DFT results

At the ωB97X-D3(BJ) level, gaseous RhHCl2(PF3) shows a μ of 1.84 D.

According to r2SCAN + harmonic transition-state theory, an O vacancy near the interface of amorphous HfO2 on amorphous InGa3Zn2O8 (0.7 Å into the amorphous InGa3Zn2O8 from interface 2, total charge +1, reaction: H in the O vacancy → the vacancy + H on a nearby anion) (remark: one path at one site in one model; may include a change elsewhere in the stack; only H's modes are counted; no tunnelling; not checked against measurements) has a hydrogen-to-deuterium isotope effect on the forward reaction rate at 125 °C of 1.7 and a hydrogen-to-deuterium isotope effect on the forward reaction rate at 400 °C of 1.5.

According to r2SCAN+rVV10, the reaction MoO2Cl* → MoO2* + Cl* (further dissociation; following MoO2Cl2 → MoO2Cl* + Cl*; the grafted Mo is bonded to three Ir of the surface) on uncovered Ir(111) surface (cell cross-section 1.02 nm² parallel to the surface) has a zero-point energy correction to the activation energy of -0.02 eV and a zero-point vibrational energy (ZPVE) correction to the reaction energy of -0.01 eV.

At the HSE06 on r2SCAN geometries level, an In atom (bonded to 6 O; 3.44 Å from the defect) at interstitial H (charge -1; as H on metal; nearest metals In at 1.8 Å, Ga at 1.8 Å, In at 3.1 Å, Ga at 3.1 Å and In at 3.4 Å) in amorphous oxide with a metal composition of In:Ga:Zn = 3:1:1 (remark: such values missed their lab check, which had only other elements; a learned potential made the glass; usually not the lowest form at this charge) shows a ¹¹⁵In NMR quadrupolar coupling parameter C_Q of -151 MHz.

At the PBE0-D3(BJ) on r2SCAN+rVV10 geometries level, the reaction Si-H + H2 → Si-H + H2 of one molecule with one Si-H bond in amorphous Si<sub>44</sub>N<sub>62</sub>H<sub>26</sub> (a model of SiN:H at 20 at.% H concentration) (scissile bond 1.48 Å, one site picked for a low-lying TS, Si reaction center bound to 1 H and 3 N, departing H bound to 1 Si) (remark: not checked against measurements; the glass is a bond-switching model) shows an energy of the unreacted molecule adjacent to the bond vs. the isolated molecule and guest-free glass of -0.19 eV.

At the LAK level, amorphous Ta<sub>2</sub>O<sub>5</sub> between (001)-oriented TiN electrodes (remark: one small model of the interface) shows an areal density of electrons transferred to the electrode (Bader) of -1.44 per nm².

According to rev-vdW-DF2//r2SCAN+rVV10, the reaction SiH3CH3(g) → SiH2CH3* + H* (dissociative adsorption) at the two atoms of one dimer (bare Ge and bare Ge) on Cl-terminated Ge(001)-(2×1) except at the reaction site (cell cross-section 2.56 nm² parallel to the surface) (remark: not checked against measurements) has an adsorption energy prior to reaction, negative for binding of -0.82 eV and a reaction energy relative to the separated reactants of -1.40 eV.

According to rev-vdW-DF2//r2SCAN+rVV10, TaCl<sub>5</sub> adsorbate on a hydroxylated monoclinic HfO<sub>2</sub>(-111) surface with terminal and bridging OH coverages of 2.3 and 2.3 per nm², respectively (molecular adsorption, coverage 0.76 nm⁻²) (remark: not checked against measurements; a bond of the surface opens) has an electronic adsorption energy ΔE<sub>ads</sub>, exothermic negative of -2.53 eV.